DFT results

[r²SCAN ΔSCF on r²SCAN+rVV10 geometries] bare Cu(111), surface Cu atom (bonded to 9 Cu, and to Si of the adsorbate; level with the adsorbate-free surface's top heavy atom; Cu-Cu 2.49 to 2.58 Å, Cu-adsorbate Si 2.83 Å) beside reacted SiHCl3 (split into Cl2HSi (on Cu) and Cl (on Cu)), coverage 1.14 per nm² (remark: its lab check passed, but had no case like this; other products may be lower): Fermi-referenced Cu 2p3/2 XPS binding energy calibrated to a single measured peak = 932.61 eV, ΔBE(Cu 2p3/2) vs. the substrate peak = -0.19 eV, initial-state contribution to the Cu 2p3/2 core-level shift relative to the substrate peak = -0.33 eV, final-state relaxation term in BE(Cu 2p3/2) − BE(substrate Cu 2p3/2) = 0.14 eV